DFT results

According to DFT (PBEsol), Rb$_2$O$_6$IBr [R3m] has a compression modulus of 21 GPa.